We ran PBEsol on Ti_Hf in C15 HfZn2 (1 in 8) and found that its ΔE_sub is 0.14 eV.

We ran r²SCAN on the (001) surface of rock-salt InN in Fm-3m (7.0 Å film) and found that its N(E) within ~0.2 eV of E_F is 0.054 states/eV per atom.